First-principles data

## CuAl2-type dimanganese boride, double counting: fixed, bands: r2scan, kelvin: 600
r2SCAN+DMFT at 600 K with a fixed double counting results
remark: with mostly assumed scattering
paramagnetic-state electron thermal conductivity at 600 K from dynamical mean-field theory: 35.8 W/m-K

## KAs8O12(AsF6) (space group Pmmm)
HSE results
computed smallest direct band-gap energy Eg,dir: 5.33 eV
computed band gap including spin-orbit coupling: 5.30 eV
ρ_calc: 2.97 g/cm^3
signed distance to the hull of all other phases (positive above): 50 meV atom⁻¹

## Ba2Ta6Nb9O32 (space group R-3)
r²SCAN results
rigidity modulus: 74 GPa
Young's modulus (Y): 190 GPa

## FeOs2GaAlSi3 (space group P-1), temperature: 300
Boltzmann equation in PET-MAD, on a structure that the potential relaxed and DFT didn't results
coherence (tunnelling) conductivity normalised to total κL at 300 K (BTE, MLIP force constants): 7.46 %
four-phonon scattering fraction for heat-carrying phonons at 300 K (BTE, MLIP): 2.4 %
phonon mean-free-path at a normalised accumulated thermal conductivity of 0.5 at 300 K (Peierls–Boltzmann equation, ML interatomic potential): 47.5 nm
κ_lat (a axis, 300 K, MLIP-BTE): 5.88 W/m-K
κL along b at 300 K (BTE, MLIP): 4.87 W/m-K
MLIP-based BTE lattice thermal conductivity along c at 300 K: 5.40 W/m-K

## Sn3As4(111) slab (space group P-43m)
r²SCAN results
remark: may be polar
surface formation energy: 0.60 J m⁻²

## PtTe5 (space group P21/m)
r²SCAN results
net magnetic moment μ: 0.00 Bohr magnetons per atom

## LiPaO3(10-14) slab (space group R3c)
r²SCAN results
E_vac − E_VBM: 6.11 eV

## KBiTi2O6 (space group Pmm2)
r²SCAN results
ΔEf: -2.68 eV/atom

## Li3VO4 (lithium orthovanadate) (space group I-42m), temperature: 300
Boltzmann equation in PET-MAD, on a structure that the potential relaxed and DFT didn't results
mean lattice thermal conductivity κL at 300 K (BTE, machine learning potential): 15.24 W/m-K
maximum directional lattice thermal conductivity κ_lat at T = 300 K (BTE with MLIP force constants): 15.86 W/m-K
MLIP-BTE phonon thermal conductivity at 300 K, minimised over all directions: 14.00 W/m-K
κL anisotropy (max/min) at 300 K from the phonon BTE with an ML potential: 1.13
direction-averaged LTC in the isotopically pure limit at 300 K (MLP-based phonon BTE): 15.38 W/m-K
MLIP-BTE average phonon linewidth normalized by frequency at 300 K: 1.31 %

## NbMo2Tc3(10-12) slab (space group P-3m1)
r2SCAN+rVV10 results
surface formation energy: 3.05 J m⁻²

## W4FeB4 (space group C2/m)
GGA-PBEsol results
bulk elastic modulus: 362 GPa

## HgCdZnS3 (space group Imm2), temperature: 300, mass of: S, mass: 24.0
Boltzmann equation in PET-MAD, on a structure that the potential relaxed and DFT didn't, with S's mass set to 24 results
wave-like tunneling fraction of κL at 300 K from the Boltzmann transport equation with a machine learning potential and one element's atomic mass altered: 8.81 %
4ph share of the total scattering rate of heat-carrying phonons at 300 K (phonon BTE with an ML potential, mass substitution on one element): 24.6 %
phonon MFP at 50% κL accumulation at 300 K from the MLIP-based BTE with the atomic mass of one element modified: 8.0 nm
a-axis lattice thermal conductivity at 300 K (BTE, machine-learned potential, atomic mass of one element modified): 2.08 W/m-K
κL along b at 300 K (BTE, MLIP, one element's mass modified): 1.95 W/m-K
phonon thermal conductivity in the c direction at 300 K from the Boltzmann transport equation using a machine-learned interatomic potential, with one element's mass altered: 0.61 W/m-K

## YThO2N (space group Ibca)
r²SCAN results
computed smallest direct band-gap energy Eg,dir: 2.48 eV

## MgBe2O3 (space group Imm2)
HSE results
mean atomic volume: 8.2 Å3/atom

## Y3ScO6 (space group Ia-3), temperature: 300
HSE results
κL,c (300 K, BTE, HSE06): 8.26 W/m-K

## Pt6SbAsTe2 (space group P-6m2)
r2SCAN+D4 results
ρ_calc: 13.89 g/cm^3
signed distance to the hull of all other phases (positive above): 130 meV atom⁻¹
density of states at the Fermi level: 0.46 per eV per atom